{"formula": "bare Cu(111)", "case": "reaction Hf(NMe2)4 → Hf(NMe2)3* + NMe2* (Hf(NMe2)4 = tetrakis(dimethylamido)hafnium) at a full inhibitor layer of butanoic acid (bound by nPrCOOH → C4H7O2* + ½ H2; 6.1 per nm²), less one molecule per cell,, 1.48 nm² cell", "xc": "r²SCAN+rVV10", "remark": "not checked against measurements; a surface atom is drawn up, over an unknown barrier; the inhibitors move aside, over an unknown barrier", "energy change of reaction from isolated reactants to adsorbed products [eV]": 2.33}
{"formula": "bare TiN(100) slab", "case": "reaction [C2H6N]* + Mo(CO)6 → [C2H6N]Mo(CO)5* + CO at a full inhibitor layer of bis(dimethylamino)dimethylsilane (bound by SiMe2(NMe2)2 → SiC4H12N* + C2H6N*; 1.1 per nm²), in-plane cell area 1.78 nm², pressure of the gas 10 Pa", "xc": "transition-state theory on r²SCAN+rVV10", "remark": "not checked against measurements; an unconfirmed saddle; other bonds change too; with estimated vibrations", "log10(net TOF / s⁻¹) at 150 °C, without competing reactions": -19.5, "log10(net TOF / s⁻¹) at 250 °C, without competing reactions": -16.3, "log10(net TOF / s⁻¹) at 350 °C, without competing reactions": -14.1}